1. KTaO3 in #123, neutral vacancy on the K sublattice, in-plane strain: -1% biaxial, plane: (001), cell size: 30 atoms, μi = μi(pure element): PBEsol (remark: doubtful: it includes the strain energy of another functional's geometry) formation energy E_f 4.51 eV